r2SCAN+rVV10 predicts that the reaction B-N + HBr → B-Br + H-N of one molecule with one B-N bond in amorphous SiBCN with 8 at.% H (Si28B24N54C8H10 model) (averaged over 2 representative bonds) (remark: barely checked against measurements; the glass is a bond-switching model; this glass's gap and easiest reactions may be those of defects; probably about 0.2 eV too low, to judge by coupled cluster on molecules; many such bonds gave no path; the molecule may have easier ways to react; at some sites the attacked bond doesn't fully break) has a transition-state energy (relative to the free gas and the empty glass) of 2.33 eV and an activation barrier (from the molecule's lowest state beside the bond) of 1.61 eV. LDA predicts that an antiparallel bilayer of GaSe-type GaTe in AbbA AccA stacking (stacking listed bottom to top, anions in uppercase) (remark: not checked against measurements) has an energy relative to AbbA BaaB stacking of 78.73 meV per unit cell and an interlayer spacing between the facing atomic planes of 4.179 Å. r²SCAN predicts that an O atom (bonded to 4 Ga at 1.90 to 2.25 Å) in amorphous gallium-zinc oxide (5:1 Ga:Zn) (pristine structure from quench run 5) (remark: such values missed their lab check; a learned potential made the glass; the sign means little, as η is near 1) has a quadrupole coupling C_Q of ¹⁷O of -3.28 MHz and a field-gradient asymmetry η of 0.99. r2SCAN on r2SCAN+rVV10 geometries gives a surface O atom (bonded to 2 Ga, and to Si of the adsorbate; 0.9 Å above the adsorbate-free surface's top heavy atom) beside reacted SiHMe3 (split into C3H9Si (on O) and H (on Ga)) on bare β-Ga2O3(010) (coverage 0.73 per nm²) (remark: the surface is metastable, as it has a lower form; other products may be lower) a Bader charge of O (ground state) of -1.44 e and a Bader charge of O (with the core hole, counting its charge) of -0.87 e.